Calculated properties

* H3O⁺-mediated hydrolytic rupture of the Zr–N bond of the oxidized zirconium nitride surface model ZrF3-NH2 in aqueous acid, 3 further explicit waters, etchant at 1 mol/L, hydrolysis: ωB97M-V/C-PCM//B3LYP-D4 (remark: this method missed its lab check; includes the metal's uptake of water; the metal may hold too few waters) free energy of the pre-reaction complex with respect to the isolated reactants at 25 °C -183.3 kJ mol⁻¹, TS ΔG relative to infinitely separated reactants, Zr-N cleavage and H transfer, 25 °C -145.5 kJ mol⁻¹, G(product complex) − G(separated reactants) at 25 °C -202.5 kJ mol⁻¹
* PCH3(a) → CH3(a) + P(a) on the Cu(111) facet: harmonic transition-state theory on RPBE//rev-vdW-DF2 log10(k1/s⁻¹), forward step, T = 200 °C -1.8, log10(k1/s⁻¹), forward step, T = 300 °C 0.7, log10(k1/s⁻¹), forward step, T = 400 °C 2.5, log10(k_rev/s⁻¹) at 300 °C, per site at unit coverages 8.5
* interstitial-type O defect near the boundary of non-crystalline HfO2 on non-crystalline In2O3, 2.3 Å into the amorphous In2O3 from interface 2, bonded to 1 In + 1 O at charge +2, bonded to 3 In at charge -2: HSE06 (remark: one site in one model; one charge is only metastable; the glass itself may hold the carrier; the defect moves or rebonds away from this site; not converged with the cell's size; its depth differs with its charge; this method missed its lab check) (0/-1) charge transition level above the a-In2O3 VBM 2.27 eV, E_CBM(a-In2O3) − ε(0/-1) -0.23 eV, (0/-1) charge transition level above the a-HfO2 VBM 2.30 eV, E_CBM(a-HfO2) − ε(0/-1) 3.25 eV
* the gas-phase protolysis Ru(EtCp)(dmpd) + HI → Ru(dmpd)I + EtCpH, EtCpH: 1-ethylcyclopentadiene, dmpd: 2,4-dimethylpentadienyl: r2SCAN-D4//ωB97X-D3(BJ) (remark: the same calculation in ωB97M-V missed its lab check on activation energies; a structure keeps a stray imaginary mode; a lower saddle may exist) enthalpy barrier at 298 K with respect to the free reactants on the singlet potential energy surface 130.9 kJ mol⁻¹